First-principles data

* Cl⁻ formation from gaseous ZrCl(OH)$_2$ by electron-induced ion-pair dissociation, leaving Zr(OH)$_2$⁺: B2GP-PLYP-D3(BJ)//ωB97X-D3(BJ) (remark: not checked against measurements) thermochemical threshold at 0 K 8.10 eV
* gas-phase dissociative ionization e⁻ + W(CO)4(SMe2) → W(CO)4⁺ + Me2S + 2 e⁻: PBE0-D3(BJ)//ωB97X-D3(BJ) (remark: not checked against measurements) thermochemical threshold at 0 K 10.00 eV
* ionizing electron–Mo(C$_2$H$_4$)(CO)$_4$ collision producing Mo(C$_2$H$_4$)(CO)$_3$ + CO⁺ + 2e in the gas phase: r2SCAN-D4//ωB97X-D3(BJ) (remark: not checked against measurements) thermochemical threshold at 0 K 15.56 eV
* Cl⁻ + Al(CF$_3$)Cl⁺ (rearranged) ion-pair channel of gas-phase Al(CF$_3$)Cl$_2$ under electron impact: r2SCAN-D4//ωB97X-D3(BJ) (remark: not checked against measurements) thermochemical threshold at 0 K 7.92 eV
* e + GaCl$_2$(NC$_4$H$_8$) → NC$_4$H$_8$ + GaCl$_2$+ + 2e (dissociative ionization, gas phase), ligand: pyrrolidino: ωB97M-V//ωB97X-D3(BJ) (remark: not checked against measurements) thermochemical threshold at 0 K 11.20 eV
* gas-phase dipolar dissociation e⁻ + GaI → Ga⁺ + I⁻ + e⁻: B2GP-PLYP-D3(BJ)//ωB97X-D3(BJ) (remark: not checked against measurements) thermochemical threshold at 0 K 6.54 eV
* the gas-phase dissociative ionization e⁻ + HfF4(NHMe2) → HfF3(NHMe2) + F⁺ + 2 e⁻: ωB97M-V//ωB97X-D3(BJ) (remark: not checked against measurements) thermochemical threshold at 0 K 24.49 eV
* dissociative electron capture by gaseous CBr$_2$I$_2$ to give CBrI$_2$⁻ and atomic bromine: ωB97M-V//ωB97X-D3(BJ) (remark: not checked against measurements) thermochemical threshold at 0 K -0.18 eV
* the gas-phase dissociative electron attachment e⁻ + GaEt → Ga + C2H5⁻: CCSD(T)//ωB97X-D3(BJ) (remark: not checked against measurements) thermochemical threshold at 0 K 2.66 eV
* electron-induced loss of a singly charged fluorine cation from gas-phase (CF$_3$)$_2$CO leaving neutral CF$_3$C(O)CF$_2$ and 2 free electrons, parent molecule: hexafluoroacetone: r2SCAN-D4//ωB97X-D3(BJ) thermochemical threshold at 0 K 22.02 eV
* the gas-phase dissociative electron attachment e⁻ + ZrO(OH) → ZrO + OH⁻: ωB97M-V//ωB97X-D3(BJ) (remark: not checked against measurements; a ground state's spin is unsure; spin-contaminated) thermochemical threshold at 0 K 3.40 eV
* the gas-phase dissociative ionization e⁻ + iBu → C3H6 + CH3⁺ + 2 e⁻, parent molecule: isobutyl radical: B2GP-PLYP-D3(BJ)//ωB97X-D3(BJ) (remark: not checked against measurements) thermochemical threshold at 0 K 10.65 eV
* dissociative electron capture by gaseous GeCl(OH) to give Ge(OH)⁻ and atomic chlorine: ωB97M-V//ωB97X-D3(BJ) (remark: not checked against measurements) thermochemical threshold at 0 K 3.77 eV
* gas-phase dissociative ionization e⁻ + FeMe → Fe + CH3⁺ + 2 e⁻: B2GP-PLYP-D3(BJ)//ωB97X-D3(BJ) (remark: not checked against measurements; spin-contaminated) thermochemical threshold at 0 K 11.23 eV
* the gas-phase dissociative electron attachment e⁻ + WCl5(NEtMe) → WCl4(NEtMe) + Cl⁻: r2SCAN-D4//ωB97X-D3(BJ) (remark: not checked against measurements) thermochemical threshold at 0 K -1.00 eV
* gas-phase dissociative ionization e⁻ + Mo(MeCp)(CO)2(NO) → Mo(MeCp)(CO)2⁺ + NO + 2 e⁻: ωB97M-V//ωB97X-D3(BJ) (remark: not checked against measurements; far from the other functionals; a ground state's spin is unsure) thermochemical threshold at 0 K 9.77 eV
* F⁻ formation from gaseous BF(OH) by electron-induced ion-pair dissociation, leaving B(OH)⁺: B2GP-PLYP-D3(BJ)//ωB97X-D3(BJ) (remark: not checked against measurements) thermochemical threshold at 0 K 11.31 eV
* the gas-phase dissociative electron attachment e⁻ + PO2H → PO2 + H⁻: B2GP-PLYP-D3(BJ)//ωB97X-D3(BJ) (remark: not checked against measurements) thermochemical threshold at 0 K 2.83 eV
* electron-induced loss of a singly charged chlorine cation from gas-phase YCl$_2$Br leaving neutral YClBr and 2 free electrons: ωB97M-V//ωB97X-D3(BJ) (remark: not checked against measurements) thermochemical threshold at 0 K 18.34 eV
* dissociative electron capture by gaseous GeBr$_3$I to give GeBr$_3$⁻ and atomic iodine: r2SCAN-D4//ωB97X-D3(BJ) (remark: not checked against measurements) thermochemical threshold at 0 K -1.40 eV
* the gas-phase dissociative electron attachment e⁻ + CuH(vtms) → Cu(vtms)⁻ (as loosely held pieces) + H, vtms: vinyltrimethylsilane: PBE0-D3(BJ)//ωB97X-D3(BJ) (remark: not checked against measurements) thermochemical threshold at 0 K 2.44 eV
* the gas-phase dissociative ionization e⁻ + furan → C4H3O (SMILES [c]1ccoc1) + H⁺ + 2 e⁻: r2SCAN-D4//ωB97X-D3(BJ) thermochemical threshold at 0 K 18.51 eV
* gas-phase formation of the bare Ni⁺ ion via e⁻ + Ni(NH$_3$) → Ni⁺ + NH$_3$ + 2e⁻: B2GP-PLYP-D3(BJ)//ωB97X-D3(BJ) (remark: not checked against measurements; a ground state's spin is unsure) thermochemical threshold at 0 K 8.31 eV
* gas-phase dissociative electron attachment e⁻ + SrMe → Sr + CH3⁻: B2GP-PLYP-D3(BJ)//ωB97X-D3(BJ) (remark: not checked against measurements) thermochemical threshold at 0 K 1.41 eV
* dissociative electron capture by gaseous MnO(OH)$_2$ to form the MnO(OH)⁻ anion and neutral OH: r2SCAN-D4//ωB97X-D3(BJ) (remark: not checked against measurements; the double hybrid and the other functionals disagree) thermochemical threshold at 0 K 1.84 eV
* gas-phase dissociative ionization e⁻ + Sn(dmamp) → Sn + dmamp⁺ (rearranged) + 2 e⁻, dmamp: 1-dimethylamino-2-methyl-2-propoxo: B2GP-PLYP-D3(BJ)//ωB97X-D3(BJ) (remark: not checked against measurements; an atom's spin-orbit lowering may be too small) thermochemical threshold at 0 K 8.49 eV
* reaction Al(SiH3)Cl2(g) + e⁻ → AlCl2⁺(g) + SiH3(g) + 2e⁻: CCSD(T)//ωB97X-D3(BJ) (remark: not checked against measurements) thermochemical threshold at 0 K 10.86 eV
* dissociative electron capture by gaseous AlF$_2$I to give AlFI⁻ and atomic fluorine: PBE0-D3(BJ)//ωB97X-D3(BJ) (remark: not checked against measurements) thermochemical threshold at 0 K 3.95 eV
* gas-phase dissociative ionization e⁻ + Si(NHtBu)2 → Si(NHtBu)⁺ + NHtBu + 2 e⁻: ωB97M-V//ωB97X-D3(BJ) (remark: not checked against measurements) thermochemical threshold at 0 K 10.09 eV
* gas-phase dissociative ionization e⁻ + GeH3Ph → GeH2Ph⁺ + H + 2 e⁻: ωB97M-V//ωB97X-D3(BJ) (remark: not checked against measurements) thermochemical threshold at 0 K 10.26 eV
* gas-phase electron-impact dissociative ionization e + OsO$_2$Cl → OsOCl⁺ + O + 2e: CCSD(T)//ωB97X-D3(BJ) (remark: not checked against measurements; some of this molecule's thresholds have a large triples correction; a ground state's spin is unsure) thermochemical threshold at 0 K 15.33 eV
* gas-phase DEA reaction MnBr(CO)5 + e⁻ → Mn(CO)5⁻ + Br: PBE0-D3(BJ)//ωB97X-D3(BJ) (remark: not checked against measurements; the double hybrid and the other functionals disagree) thermochemical threshold at 0 K 0.16 eV